First-principles data

r2SCAN ΔSCF predicts that an O atom (neighbours Zn at 2.01 Å (which has 4 O), Zn at 2.10 Å (4 O), In at 2.13 Å (4 O), In at 2.28 Å (6 O); 2.85 Å from the defect) at an O vacancy (charge 0; the missing O was bonded to 1 In, 1 Ga and 2 Zn; nearest metals Ga at 1.6 Å, Zn at 1.8 Å, In at 2.2 Å, Zn at 2.6 Å and Ga at 3.5 Å) in a-InGaZnO4 at a low density of 5.53 g/cm³ (remark: not checked against measurements; a learned potential made the glass) has an O 1s core-level binding energy shift relative to the O average in the defect-free film of 0.12 eV.